Calculated properties

Calculations on an In atom (with a share of the trapped electrons; neighbours O at 2.10, 2.12, 2.16 and 2.27 Å; nearest metal In at 2.67 Å; 4.92 Å from the defect) at interstitial H (charge -1; as a hydroxyl; nearest metals Ga at 2.6 Å, In at 2.7 Å, In at 2.7 Å, In at 2.9 Å and Zn at 3.0 Å) in low-density amorphous structure of InGaZnO4 at 5.24 grams per cubic centimetre with HSE06 on r²SCAN geometries (remark: such values missed their lab check, which had only other elements; a learned potential made the glass; metals trap two of the electrons, and in HSE06 such forms are almost never as stable as charge +1; includes a lasting rearrangement of the glass) yield a ¹¹⁵In C_Q of -236 MHz and a quadrupole asymmetry parameter η of 0.33.